Simulation summary

## H-covered Si(001)-2×1, reaction GeCl4(g) + H* → GeCl3* + HCl(g) (exchange with a surface group; the two bonds swap partners) at a surface Si atom, 2.36 nm² cell
r2SCAN+rVV10 results
remark: not checked against measurements
activation barrier (from the adsorbed state): 1.64 eV
transition-state energy (relative to the separated reactants): 1.32 eV
reverse barrier (from the adsorbed products): 1.75 eV
overall barrier (largest rise from any state to a later one, desorption included): 1.64 eV

## α-cristobalite SiO2(101) with 4.9 ≡Si-OH per nm² (one OH per surface Si bearing it), etch step (*NH)(*O)2SiF + HCl(g) → (*O)2SiClF···*NH2 (HCl adding across the Si-N back bond; NH in place of one of the site's O neighbours), 1.63 nm² cell
HSE06-D3(BJ)//r2SCAN+rVV10 results
remark: r2SCAN+rVV10 missed its lab check on barriers
activation barrier (from the adsorbed state): 0.72 eV
transition-state energy (relative to the separated reactants): 0.35 eV
reverse barrier: 0.09 eV

## (2×1)-reconstructed Si0.5Ge0.5(100) with each dimer atom capped by one H, reaction Ge-H* + Hf(NMe2)4 → Ge-Hf(NMe2)3* + HNMe2 (Hf(NMe2)4 = tetrakis(dimethylamido)hafnium), 1.22 nm² cell
ωB97M-V//r2SCAN+rVV10 results
remark: r2SCAN+rVV10 missed its lab check on barriers; one random arrangement of the alloy
activation barrier (from the adsorbed state): 0.55 eV
transition-state energy (relative to the separated reactants): -0.26 eV

## amorphous Si3N4, surface groups: 4.3 NH2/nm² + 4.3 NH/nm², reaction N-H* + Si3H8 → N-SiH(SiH3)2* + H2, 1.16 nm² cell
r2SCAN+rVV10 results
remark: this method missed its lab check on barriers; a higher saddle may lie on the way; a lower path may exist; its edge-sharing tetrahedra may be unusually reactive; one patch of a glass that a learned potential made; the slab has a lower form
activation barrier (from the adsorbed state): 1.45 eV
transition-state energy (relative to the separated reactants): 0.85 eV